Relaxed structures from a DFT study of the aqueous cleavage of the P-O bond of PH(O)(OCH2CH3)-OCH2CH3 by acid hydrolysis with H3O⁺; 3 further explicit waters

They can include metastable forms and fragments. Learned potentials proposed many of the starting structures.

The reactants' complex (4 C, 20 H, 7 O and 1 P atoms, charge +1, singlet), relaxed in B3LYP-D4 in a continuum of water:
32
pbc="F F F"
C -0.087 -2.964 2.059
C 0.745 -1.704 2.039
O 0.542 -1.033 0.75
P 1.582 0.032 0.206
O 1.761 1.235 1.051
O 1.009 0.396 -1.217
C 0.763 -0.62 -2.25
C 0.751 0.062 -3.597
O -0.547 2.775 -1.373
O -2.188 -0.509 0.142
O -2.019 2.016 0.591
O -0.348 2.144 2.518
H 0.046 -3.466 3.029
H -1.155 -2.732 1.933
H 0.225 -3.655 1.262
H 0.445 -0.996 2.826
H 1.818 -1.923 2.146
H 2.764 -0.681 -0.001
H -0.201 -1.091 -2.015
H 1.558 -1.376 -2.181
H -0.038 0.827 -3.645
H 1.722 0.535 -3.81
H 0.551 -0.69 -4.376
H -1 2.837 -2.229
H 0.049 2.002 -1.45
H -1.49 2.359 -0.218
H -2.75 -0.995 0.765
H -1.274 -0.81 0.328
H -1.385 2.107 1.402
H -2.147 1.009 0.436
H -0.179 3.047 2.831
H 0.477 1.861 2.051

The products' complex (4 C, 20 H, 7 O and 1 P atoms, charge +1, singlet), relaxed in B3LYP-D4 in a continuum of water:
32
pbc="F F F"
C 1.988 2.328 -2.502
C 1.805 0.83 -2.567
O 0.483 0.508 -2.041
P -0.078 -0.972 -2.005
O -1.373 -0.865 -1.151
O -1.109 -0.069 1.252
C -2.126 0.806 1.786
C -3.449 0.069 1.815
O 0.945 -1.967 -1.554
O 1.83 -1.792 0.834
O 1.504 0.795 1.18
O -0.195 -2.449 2.242
H 1.231 2.846 -3.11
H 2.985 2.589 -2.892
H 1.918 2.69 -1.464
H 1.866 0.458 -3.602
H 2.552 0.302 -1.957
H -0.544 -1.275 -3.282
H -2.186 1.707 1.153
H -1.82 1.114 2.798
H -4.231 0.729 2.22
H -3.751 -0.24 0.802
H -3.387 -0.827 2.452
H -0.225 0.368 1.279
H 1.518 -1.903 -0.141
H -1.283 -0.535 -0.173
H -0.682 -3.213 1.894
H 1.053 -2.149 1.417
H 1.729 1.335 0.404
H 1.923 1.234 1.938
H 1.831 -0.795 0.99
H -0.724 -1.655 1.985

An intermediate (4 C, 20 H, 7 O and 1 P atoms, charge +1, singlet), relaxed in B3LYP-D4 in a continuum of water:
32
pbc="F F F"
C -1.316 1.899 -2.079
C -1.306 0.453 -2.529
O -0.245 -0.291 -1.869
P -0.459 -0.961 -0.437
O -0.678 -2.541 -0.296
O -0.119 -0.087 0.873
C -1.157 0.341 1.801
C -1.328 -0.671 2.912
O 1.504 2.243 0.3
O 1.345 -1.292 -0.531
O 2.821 0.59 -1.384
O 2.312 -1.9 1.787
H -2.084 2.452 -2.643
H -1.553 1.979 -1.007
H -0.341 2.374 -2.262
H -2.27 -0.041 -2.331
H -1.085 0.359 -3.601
H -1.843 -0.747 -0.378
H -0.811 1.312 2.179
H -2.092 0.503 1.243
H -2.063 -0.295 3.641
H -1.691 -1.634 2.52
H -0.375 -0.841 3.437
H 0.911 2.871 -0.142
H 1.744 -1.548 0.373
H 0.115 -3.102 -0.365
H 2.484 -2.848 1.903
H 0.928 1.494 0.548
H 2.668 0.802 -2.318
H 1.928 -0.529 -0.927
H 1.636 -1.683 2.45
H 2.424 1.339 -0.869

An intermediate (4 C, 20 H, 7 O and 1 P atoms, charge +1, singlet), relaxed in B3LYP-D4 in a continuum of water:
32
pbc="F F F"
C 3.82 -1.741 -2.065
C 2.452 -1.113 -1.885
O 1.902 -1.553 -0.633
P 0.555 -0.91 0.083
O -0.35 -1.171 -1.219
O -0.937 -0.445 0.949
C -0.905 -0.382 2.382
C -2.278 -0.695 2.946
O 1.202 0.54 0.228
O -2.084 1.404 -2.505
O -0.073 2.887 0.909
O -2.165 1.571 0.061
H 3.753 -2.841 -2.06
H 4.506 -1.43 -1.261
H 4.252 -1.427 -3.028
H 1.775 -1.413 -2.702
H 2.524 -0.013 -1.891
H 0.74 -1.842 1.101
H -0.161 -1.11 2.751
H -0.569 0.622 2.692
H -3.028 0.024 2.582
H -2.597 -1.709 2.661
H -2.252 -0.635 4.046
H 0.639 1.287 0.549
H -1.292 -0.963 -1.1
H -1.388 0.769 -2.746
H -2.156 1.513 -0.962
H -2.898 1.041 -2.89
H 0.322 3.628 0.422
H -0.091 3.163 1.84
H -1.735 0.689 0.415
H -1.481 2.257 0.33
